First-principles data

When orthorhombic ordered In0.2Ga0.4Al0.4As [Imm2, orthorhombic] (on the lattice of InGa2Al2P5) is calculated with HSE06, the calculated Eg is 1.7 eV.
When orthorhombic intermetallic La2Ag5PtAl4 [Cmmm, orthorhombic] is calculated with rSCAN (remark: doubtful: it includes the strain energy of another functional's geometry), the mixing enthalpy with respect to P6/mmm LaAg3Al2 and P6/mmm LaPt3Al2 is 9.575 meV per atom.
When tetragonal ordered Mg0.8Zn0.2O [I4/mmm, tetragonal] is calculated with PET-OMat-S+D3(BJ) (machine-learned potential), the K0 is 166 GPa.
When tetragonal BaMo2O4 (barium molybdenum oxide) [I41/amd, tetragonal] (on the lattice of CaMo2O4) is calculated with HSE06, the calculated minimum direct band gap is 1.721 eV and the maximum local spin moment is 1.671 μ_B.
We ran PBEsol on Na2AgTiF7 [Cm] and found that its εs is 12.
We ran HSE06 on cubic BaNbO3 (remark: doubtful: it includes the strain energy of another functional's geometry) and found that its formation enthalpy is -2.9 eV atom⁻¹.
When trigonal ordered Sn0.75Ge0.25S0.5Se1.5 [P3m1, trigonal] (-0.8% biaxial strain in the (0001) plane) is calculated with r2SCAN+D3(BJ), the lowest optical phonon frequency at Γ (imaginary shown as negative) is 15.53 cm-1.
When orthorhombic BaZnO2 (barium zinc oxide) [Cmcm, orthorhombic] (at 15 GPa) is calculated with HSE06, the calculated Eg is 4.3 eV.
We ran r2SCAN on SrGa2Al4 [Cmmm] and found that its electronic density of states near the Fermi level (within about 0.2 eV) is 0.443 states/eV per atom.
We ran PBEsol on monoclinic HgSc2Se2Te2 [C2, monoclinic] (remark: without LO-TO splitting) and found that its highest phonon wavenumber at q = 0 (without LO–TO splitting) is 279 cm-1.
When orthorhombic intermetallic BaCaAuAg [Amm2, orthorhombic] is calculated with PBEsol, the electronic density of states near the Fermi level (within about 0.2 eV) is 0.630 states/eV per atom, the mean Fermi velocity ⟨vF⟩ is 4.630 10⁵ m/s, the G_VRH is 15.47 GPa, the isotropic Young's modulus in the Voigt–Reuss–Hill (VRH) scheme is 40.55 GPa, the unscreened plasma energy averaged over polarisation directions is 3.894 eV and the product of resistivity and electron mean free path, averaged over directions is 17.74 10⁻¹⁶ Ω m².
When monoclinic InAlTe3 (indium aluminum telluride) [Cc, monoclinic] is calculated with LDA, the calculated Eg is 0.8 eV.
When BeCdO2 [I-42d] (at 1.5 GPa) is calculated with PBEsol, the volume is 10 Å³/atom.
We ran HSE06 on rhombohedral CsNa2LaBr6 (cesium sodium lanthanum bromide) [R3, rhombohedral] and found that its calculated Eg is 5.6 eV.
We ran r2SCAN+D3(BJ) on hexagonal BaPdO3 (barium palladium oxide) [P6322, hexagonal] (on the lattice of CaPdO3) and found that its lowest optical phonon frequency at Γ (imaginary shown as negative) is -193.9 cm-1, its direction-averaged optical dielectric constant is 5.837, its polarization-averaged long-wavelength refractive index is 2.416 and its birefringence n∥ − n⊥ relative to the optic axis is 0.674.
When tetragonal ordered Hf0.25Zr0.5Ti0.25O2 [P-42m, tetragonal] (+1% biaxial strain in the (100) plane) is calculated with r2SCAN (remark: without LO-TO splitting), the highest phonon wavenumber at q = 0 (without LO–TO splitting) is 738 cm-1.
When InAl4Sb4P [Cm] is calculated with r2SCAN, the maximum zone-centre phonon frequency ω_max of the modelled cell is 392.0 cm-1 and the mixing enthalpy with respect to Cm InAl4Sb5 and Cm InAl4P5 is 28.32 meV per atom.
We ran BEEF-vdW on wurtzite CdSe (+2% uniaxial strain along [1-100]) and found that its E_strain is 1.264 meV per atom and its longitudinal stress in uniaxial tension (+) or compression (−) is 0.771 GPa.
When orthorhombic intermetallic YCu3Zn2 [Cmmm, orthorhombic] is calculated with LDA, the electronic density of states near the Fermi level (within about 0.2 eV) is 0.557 states/eV per atom.
When tetragonal Tl2PBi [I-42d, tetragonal] is calculated with MACE-MPA-0 (machine-learned potential), the G_VRH is 8.03 GPa, the isotropic Young's modulus in the Voigt–Reuss–Hill (VRH) scheme is 22.39 GPa, the elastic tensor component C11 is 45.96 GPa, the elastic tensor component C12 is 32.47 GPa, the elastic tensor component C13 is 30.38 GPa and the elastic tensor component C33 is 40.25 GPa.
We ran AM05 on monoclinic ordered K0.5Rb0.5BiS2 [C2, monoclinic] and found that its formation enthalpy is -0.8 eV atom⁻¹.
When tetragonal intermetallic Ba2Ga [I4/mmm, tetragonal] is calculated with r2SCAN, the lowest optical phonon frequency at Γ (imaginary shown as negative) is 58.28 cm-1.
We ran PBEsol on HfZr2BC [C2/c] (remark: doubtful: it relaxed to a cell whose proportions differ from the given one's by over 8%) and found that its formation enthalpy is -0.6 eV atom⁻¹.
We ran PBEsol on Ba3SeTe2 [Immm] and found that its volume is 40 Å³/atom.